Simulation summary

| formula | symmetry | theory | result |
|---|---|---|---|
| SnIr2O7 | C2221 | r²SCAN+rVV10 | E_f -1.10 eV/atom |
| Mo12Fe12C5 | F-43m | r2SCAN | max. atomic moment 2.81 μ_B; μ0M 1.01 T; spin polarization ratio at the Fermi energy (absolute value) 10 %; ferromagnetic stabilization energy relative to the lowest competing magnetic order 15 meV per magnetic atom |